Computed values

Formula  Space group  Theory  Result
Al₅AuY₃  P-62m  r2SCAN  calculated density 5.29 g cm⁻³; signed distance to the hull of all other phases (positive above) 28 meV per atom; energy of cohesion 4.40 eV per atom; electronic DOS g(E_F) 0.33 per eV per atom
W3TeSe5  Cm  HSE06  theoretical bandgap 1.38 eV
LuIn  P4/mmm  r2SCAN  calculated density 9.80 g cm⁻³; electronic DOS g(E_F) 0.51 per eV per atom
Cu₃SeS₅  P2₁/c  r2SCAN+rVV10  enthalpy of formation -0.19 eV per atom